Simulation summary

A nearest-neighbor Se(Si)–Ni(i) pair in Si (spin-1/2 center with charge +1, near-Cs symmetry) was studied in PBEsol on HSE06 geometries (remark: probably depends on the cell's size), where its spin population summed over all Ni atoms equals 0.08 electrons, its spin population summed over all Se atoms equals 0.05 electrons and its spin population summed over all Si atoms equals 0.87 electrons.